Computed values

At the PBEsol level, Pb2CdHgSe4 (P3m1) shows a conduction-band effective mass of 0.12 mₑ.
According to PBEsol, Sr4PbSe5 (I4/mmm) has a conduction-band effective mass of 0.18 mₑ.
According to PBEsol, CdAuF5 (P-1) (-2.25% biaxial strain in the (001) plane, other dimensions held) (remark: doubtful) has a conduction-band effective mass of 4.47 mₑ.
According to AM05, Mn₂Cu₂NiO₆ (R3) has a conduction-band effective mass of 1.43 mₑ.